A bismuth substitutional on tungsten in 2H-tungsten disulfide was studied in DD-RSH-CAM, where its distance from the Bi atom to its nearest neighbour, S (charge 0) equals 2.58 Å, its displacement of the Bi atom from the lattice site (charge 0) equals 0.11 Å, its distance from the Bi atom to its nearest neighbour, S (charge -1) equals 2.61 Å, its displacement of the Bi atom from the lattice site (charge -1) equals 0.10 Å, its distance from the Bi atom to its nearest neighbour, S (charge -2) equals 2.63 Å and its displacement of the Bi atom from the lattice site (charge -2) equals 0.05 Å.

Bi_Mo in free-standing monolayer 2H-MoS2 was studied in HSE06 hybrid DFT (remark: such sites, shapes and spins missed their lab check), where its distance from the Bi atom to its nearest neighbour, S (charge +1) equals 2.64 Å, its Bader charge of the Bi atom (charge +1) equals 1.33 e, its net spin moment (charge 0) equals 1 μB, its distance from the Bi atom to its nearest neighbour, S (charge 0) equals 2.62 Å, its Bader charge of the Bi atom (charge 0) equals 1.34 e and its net spin moment (charge -1) equals 0.0 μB.

Within HSE06 hybrid DFT, an adatom of Bi on free-standing monolayer 1T-PtS2 (remark: such sites, shapes and spins missed their lab check) is found to have a distance from the Bi atom to its nearest neighbour, S (charge -1) of 2.42 Å and a Bader charge of the Bi atom (charge -1) of 0.95 e.